Computed values

We ran DFT (r2SCAN) on tetragonal Fe₂Mn₄GeSi (P4̄m2) (at 8 GPa) (remark: doubtful) and found that its density of states within about 0.2 eV of the Fermi level is 0.355 states/eV per atom, its spin polarisation near the Fermi level is 98.92 % and its largest spin moment on one atom is 3.047 μB. We ran HSE06+D3(BJ) on monoclinic TiHf₂S₅Se (Cm) (remark: doubtful) and found that its mean electron mass is 0.58 electron masses. We ran DFT (r2SCAN) on Zr8SiGe3 (P422) and found that its density is 6.791 g/cm³, its mean distance to the nearest neighbour is 2.787 Å, its lattice constant a is 6.664 Å, its lattice constant c is 5.372 Å, its mean distance from Si to its 10 nearest neighbours is 2.807 Å and its mean distance from Ge to its 10 nearest neighbours is 2.823 Å. We ran HSEsol on orthorhombic In₆P₃As₂Sb (Pmm2) and found that its computed smallest direct gap is 0.628 eV and its hole mass (harmonic mean over directions) is 0.120 m_e. We ran DFT-PBEsol on cubic Mg₄Te₃Se (Pm3̄m) and found that its volume is 24.5 Å³ per atom. We ran DFT (r2SCAN) on HfSi (Fm-3m) and found that its resistivity at 300 K is 33.9 μΩ cm. We ran DFT (r2SCAN) on bcc Ta (-1.5% biaxial strain in the (111) plane) and found that its resistivity from phonons at 300 K (in the basal plane) is 14.31 μΩ cm, its resistivity from phonons at 300 K (along c) is 14.11 μΩ cm, its electron-phonon coupling constant λ is 1.044 and its electrons' mean free path at 300 K is 3.343 nm. Measurements on unstrained Ta (Im-3m) find an electron–phonon coupling constant of 0.65 (by McMillan's formula, from Tc and Debye temperature, mu* = 0.13). Measurements on unstrained Ta (bcc, Im-3m) find a resistivity of 13.1 μΩ cm and a resistivity of 12.5 μΩ cm (298 K). When tetragonal NiCuW₂ (P4/mmm) is calculated with DFT-PBEsol, the resistivity times mean free path, ρλ (mean over directions) is 7.474 10⁻¹⁶ Ω m², the resistivity times mean free path, ρλ (in the basal plane) is 6.925 10⁻¹⁶ Ω m², the resistivity times mean free path, ρλ (along c) is 8.880 10⁻¹⁶ Ω m² and the Poisson's ratio (Hill average) is 0.362. When monoclinic LuSbO₄ (C2/c) is calculated with BEEF-vdW, the volume is 12.5 Å³ per atom. We ran HSE12s on hexagonal PtY₃Mg₃Si₂ (P6̄2m) and found that its computed band gap is 0.00 eV. We ran DFT-PBEsol on hexagonal CdBaOPo (P6₃mc) (+0.75% biaxial strain in the (10-10) plane) (remark: without LO-TO splitting) and found that its top optical phonon is 480 cm⁻¹. We ran DD-RSH-CAM on orthorhombic P₄Se₃ (Pnma) (on the lattice of As4Se3) and found that its computed band gap is 3.23 eV.